Calculated properties

Calculations on an O vacancy (charge +1; the missing O was bonded to 2 In and 1 Ga; nearest metals Ga at 1.7 Å, In at 2.3 Å, In at 2.3 Å, Ga at 3.3 Å and Zn at 3.3 Å) in InGaZnO4 (amorphous, low density, 4.75 g/cm³) with HSE06 on r2SCAN geometries (remark: not checked against measurements; a learned potential made the glass; this form is never the stable one in HSE06) yield a standard deviation of the whole ESR pattern from In, Ga and H hyperfine splittings of 97.7 mT, a standard deviation of the whole ESR pattern from In, Ga and H hyperfine splittings (without the nucleus that adds most) of 54.0 mT and a participation ratio of the spin (as a share of a cell of about 170 atoms) of 0.039.